Simulation summary

When NbPtSi2 (niobium platinum silicide) [P4/nmm] is calculated with r2SCAN, the lattice constant a is 3.706 Å, the lattice constant c is 8.903 Å, the density is 9.345 g/cm³, the mean distance to the nearest neighbour is 2.578 Å and the mean distance from Pt to its 8 nearest neighbours is 2.562 Å.

We ran r2SCAN on intermetallic Ti4Ru [P-1] and found that its lattice constant a is 3.087 Å, its lattice constant b is 5.326 Å, its lattice constant c is 5.327 Å, its density is 6.053 g/cm³, its mean distance to the nearest neighbour is 2.630 Å and its mean distance from Ti to its 14 nearest neighbours is 2.950 Å.

We ran r2SCAN on P on the Se site (PSe) in MgTl2SiSe4 [I-42m] (1 in 16) and found that its lattice constant a is 8.063 Å, its lattice constant c is 6.546 Å, its mean distance from the doped site to its 2 nearest neighbours is 2.405 Å and its change in volume per atom is -1.522 %.

We ran r2SCAN on BaCu2P4 (barium copper phosphide) [I4/mmm] and found that its lattice constant a is 6.616 Å, its lattice constant c is 6.054 Å, its density is 4.866 g/cm³, its mean distance to the nearest neighbour is 2.420 Å and its mean distance from Cu to its 4 nearest neighbours is 2.299 Å.

When intermetallic PdAu3 [P63/mmc] is calculated with r2SCAN, the lattice constant a is 5.728 Å, the lattice constant c is 4.746 Å, the density is 17.18 g/cm³, the mean distance to the nearest neighbour is 2.847 Å and the shortest distance between two atoms is 2.841 Å.

We ran r2SCAN+D3(BJ) on a substitutional Al atom (AlSe) in gray elemental selenium (11.1% Al) and found that its lattice constant a is 3.777 Å, its lattice constant c is 5.597 Å, its mean distance from the doped site to its 2 nearest neighbours is 2.537 Å and its change in volume per atom is -16.25 %.

When a (10-10) film of intermetallic SmCd2 (about 9 Å thick) is calculated with PBEsol, the lattice constant a is 3.268 Å, the lattice constant b is 5.054 Å, the mean distance to the nearest neighbour is 3.048 Å and the height between the outermost atoms is 7.377 Å.

When intermetallic Sc3TaCo4 [P4/mmm] is calculated with PBEsol, the lattice constant a is 3.066 Å and the lattice constant c is 12.38 Å.

We ran r2SCAN on intermetallic Sr2Pt4Zn3In [P-4m2] and found that its lattice constant a is 4.301 Å and its lattice constant c is 10.92 Å.

When a (001) film of intermetallic AuCuIn (about 14 Å thick (on the ordered crystal's own axes)) is calculated with PBEsol, the lattice constant a is 3.925 Å, the mean distance to the nearest neighbour is 2.682 Å and the height between the outermost atoms is 11.15 Å.

When strontium tin oxide (SrSnO3) [Imma] is calculated with r2SCAN, the lattice constant a is 5.717 Å, the lattice constant b is 8.050 Å and the lattice constant c is 5.763 Å.

When W on the Zr site (WZr) (next to 6 C) in Zr8In2C3N3 [P-3m1] (1 in 24) is calculated with r2SCAN, the lattice constant a is 3.309 Å, the lattice constant c is 25.41 Å, the mean distance from the doped site to its 6 nearest neighbours is 2.290 Å and the change in volume per atom is -1.188 %.